## PdCo5 (P-6m2), (11-20) biaxial strain, ε = +2.4%
PBE results
net moment: 1.5 μB per atom